Computed values

β-silicon nitride, nitrogen self-interstitial, charge 0, spin 1/2, about Cs symmetry, nucleus: N with 1 N at 1.31 Å and 2 Si at 1.70 to 1.75 Å, part of the defect, 1.31 Å from the atom with the most spin / HSE (remark: the sign means little, as η is near 1) / ¹⁴N quadrupole coupling constant e²qQ/h 2.84 MHz / EFG asymmetry parameter η 0.91